Simulation summary

When BeLi2S4Ti [I-4, No. 82] is calculated with DFT (r2SCAN), the atomic volume is 19.2 Å³ per atom. We ran r²SCAN+rVV10 on LiNdSe2 [P-3m1, No. 164] and found that its atomic volume is 25.0 Å³ per atom.